DFT results

Q: What does PET-OMat-S (machine-learned potential) give for TiSiC$_{2}$ (P6$_{3}$mc)?
A: The B$_{0}$ is 180 GPa.

Q: What does DFT (PBEsol) give for Zr$_{4}$SiC (Imma) ((001) biaxial strain, ε$_{∥}$ = +1.6%, ε$_{⊥}$ = 0)?
A: The calculated E$_{g}$ is 0.00 eV.

Task: estimate the DFT (PBE) result for YGa$_{4}$AlN$_{6}$ (Cm).
Answer: electron effective mass m* 0.22 m0

Task: estimate the DFT (PBEsol) result for RuCoPtNi (Pmmm) (lattice parameters set to FeCoPtNi values).
Answer: average nearest-neighbor distance 2.548 angstrom and ⟨d⟩ from the Ru site to its 12 NNs 2.570 angstrom

Task: estimate the PBE+D3(BJ) result for HfPtS$_{4}$ (P2/m) (+3% strain applied along the [100] axis).
Answer: orientationally averaged effective hole mass (harmonic average) 0.630 m0, strain energy 1.671 meV/atom and uniaxial stress (tension positive) 0.960 GPa

Q: What does DFT (PBEsol) give for WMoO$_{6}$ (P2$_{1}$)?
A: The calculated direct band gap is 1.270 eV.

Task: estimate the DFT (PBE) result for TiCo$_{2}$Hg (Fm-3m).
Answer: mean Fermi velocity ⟨v$_{F}$⟩ 2.765 10⁵ m/s, shear modulus (VRH average) 48.52 GPa, Hill-averaged Young's modulus 133.0 GPa, C11 208.2 GPa, C12 152.5 GPa and C44 70.43 GPa

Task: estimate the DFT-LDA result for Hf$_{5}$SiN$_{8}$ (I-4) (remark: without LO-TO splitting).
Answer: highest-frequency Γ mode without LO–TO splitting 818 cm^-1